1. CuTi3 [Pm-3n, #223], neutral Ti vacancy (VTi), 32-atom cell: HSE06 D(E) averaged from about 0.4 eV below to about 0.4 eV above EF 0.784 states/eV per atom
2. FeHf3N [Cmcm, #63]: HSE06 D(E) averaged from about 0.4 eV below to about 0.4 eV above EF 0.342 states/eV per atom